| formula | symmetry | case | theory | remark | result |
|---|---|---|---|---|---|
| AgBrCl | - | neutral Cl vacancy in a sheet, periodic cell with 36 atoms | r²SCAN+SOC | doubtful | work function Φ 6.69 eV |
| trigonal diiron silicide | P3̄m1, #164 | Sb atom occupying a Si lattice site, doped with 8.33% antimony | PBEsol+DMFT | - | largest lasting magnetic moment of any d shell in the paramagnetic regime 2.342 μB; highest instantaneous on-site magnetic moment of the d electrons 2.605 μB |
| monoclinic MgCd₂SeTe₂ | Cm, #8 | neutral Mg on the Cd site (site 3 of 4), 36 atoms per supercell, pure elements as reference | DFT-PBEsol | - | ΔEf -1.07 eV |
| tetragonal Ta₄W₃ | I4/mmm, #139 | - | DFT-PBEsol | - | DOS within ~0.4 eV of EF 0.816 states/eV per atom |
| orthorhombic Fe₃PtNi₄ | Pmmm, #47 | neutral Ni vacancy, 32 atoms per supercell, pure elements as reference | DFT-r2SCAN | - | ΔEf 1.72 eV |
| Ca3NiAl3Si2 | P-62m | (10-10) surface, 11.8 Å film | r²SCAN+rVV10 | - | DOS within ~0.2 eV of EF 0.572 states/eV per atom |
| monoclinic FrAsSe₃ | P2₁, #4 | - | DFT-PBEsol | - | average volume per atom 33.6 Å3/atom |
| scandium oxyiodide | - | atomically thin sheet | r²SCAN+D3(BJ)-ATM | - | valence band maximum below the vacuum level 6.02 eV |